Calculated properties

Zr15TaO32 in P1; DFT (r2SCAN); atomic volume: 11.8 Å^3/atom
Ti6C5 in C2/m; r²SCAN+rVV10; atomic volume: 11.0 Å^3/atom
TiMnAs2(10-10) surface in P-3m1; DFT (r2SCAN); workfunction: 4.98 eV
Ir3B2 in Fdd2, dilute limit of Hg doping; DFT (r2SCAN); solution energy of Hg on the Ir site: 1.49 eV; enthalpy of solution of Hg substituting for Ir at the solubility limit: 1.49 eV; ΔV per Hg-for-Ir substitution: 4.6 Å³
Sc3GaC in Pm-3m; DFT (r2SCAN); bulk modulus K: 108 GPa
Ag2BeSiO4 in Pca2_1; the study of doping limits (r²SCAN, against HSE06's band edges); CBM energy minus n-type Fermi-level pinning energy: 0.68 eV
CaPbO3 in Pnma; DFT (r2SCAN); density: 7.17 g/cm3; decomposition energy (negative if stable): 17 meV/atom; cohesion energy: 4.63 eV atom⁻¹
Pb15ZnZr16O48 in Imm2; hybrid DFT (HSE06); computed band gap E_g: 4.02 eV
SrIn2As2(10-10) surface in P6_3/mmc; DFT (r2SCAN); surface energy γ: 0.64 J/m^2
Ir8SiAs23 in Pm; DFT (r2SCAN); enthalpy of formation: -0.48 eV atom⁻¹
Ag2CdSiTeS3 in Cm, (010) surface; DFT (r2SCAN) (remark: on (010), next to Ag, Cd and S); r2SCAN energy of H2 fragments coadsorbed on neighboring sites: -0.05 eV
Sr2BeO3 in Cmce; DFT (r2SCAN); enthalpy of formation: -2.97 eV atom⁻¹